DFT results

Task: estimate the MACE-MPA-0 (machine-learned potential) result for monoclinic Sn2PbCaTeS3 in C2/m, #12.
Answer: bulk modulus B0 48 GPa

Task: estimate the PET-OMat-S (machine-learned potential) result for rhombohedral Hf5Sc3P8 in R-3m, #166.
Answer: bulk modulus B0 124 GPa

Q: What does PET-OMat-S (machine-learned potential) give for triclinic PtNi2PdFe in P1, #1?
A: The bulk modulus B0 is 160 GPa.

Q: What does PBEsol give for triclinic GaAl5P5As in P1, #1?
A: The bulk modulus B0 is 84 GPa.

Q: What does PBEsol give for AgCd2AlS4 in I-42m?
A: The bulk modulus B0 is 67 GPa.

Task: estimate the EAM (force field) result for Ag4Al5 in P-1.
Answer: bulk modulus B0 105 GPa

Q: What does MACE-MPA-0+D3(BJ) (machine-learned potential) give for rhombohedral Pt3MgO8 in R-3m, #166?
A: The bulk modulus B0 is 86 GPa.

Task: estimate the PBEsol result for hexagonal InPtTi in P-62m, #189.
Answer: bulk modulus B0 148 GPa

Q: What does PET-OMat-S (machine-learned potential) give for tetragonal Ga3NiSr in I4mm, #107?
A: The bulk modulus B0 is 61 GPa.

Q: What does HISS give for V5Rh4Pd in P4/mmm?
A: The bulk modulus B0 is 263 GPa.

Q: What does r2SCAN give for tetragonal Fe2EuSi2 in I4/mmm, #139 (remark: doubtful: it relaxed to a cell whose proportions differ from the given one's by over 8%)?
A: The bulk modulus B0 is 100 GPa.

Q: What does r2SCAN give for hexagonal Ru3Cr in P6_3/mmc, #194?
A: The bulk modulus B0 is 320 GPa.

Task: estimate the PBEsol result for monoclinic ZnY6Se5 in C2/m, #12.
Answer: bulk modulus B0 78 GPa

Task: estimate the HSE06 result for SrMgO2 in P3121.
Answer: bulk modulus B0 94 GPa

Q: What does SevenNet-0 (machine-learned potential) give for monoclinic In2Sc3Se6 in C2/m, #12?
A: The bulk modulus B0 is 29 GPa.

Task: estimate the MACE-MPA-0+D3(BJ) (machine-learned potential) result for monoclinic ordered MgZn2In0.5Ga1.5O6 in Pm, #6.
Answer: bulk modulus B0 145 GPa

Task: estimate the PET-OMat-S (machine-learned potential) result for TaNb3C2N2 in P-6m2.
Answer: bulk modulus B0 300 GPa

Q: What does SevenNet-l3i5 (machine-learned potential) give for LaPtGe3 in I4mm?
A: The bulk modulus B0 is 95 GPa.

Task: estimate the PET-MAD-S 1.6 (machine-learned potential) result for tetragonal Al4PtGe in P4/mmm, #123.
Answer: bulk modulus B0 97 GPa

Q: What does MACE-MPA-0 (machine-learned potential) give for perovskite RuYO3?
A: The bulk modulus B0 is 191 GPa.

Task: estimate the SevenNet-l3i5 (machine-learned potential) result for orthorhombic Sc3Te in Cmcm, #63.
Answer: bulk modulus B0 68 GPa

Q: What does PBEsol give for triclinic Nb2CuO6 in P-1, #2 (remark: not the ground state)?
A: The bulk modulus B0 is 106 GPa.

Task: estimate the MACE-MPA-0 (machine-learned potential) result for orthorhombic Al5Co6Ta in Cmmm, #65.
Answer: bulk modulus B0 204 GPa

Q: What does PBEsol give for tetragonal AgLaMgSi2 in I-4m2, #119?
A: The bulk modulus B0 is 85 GPa.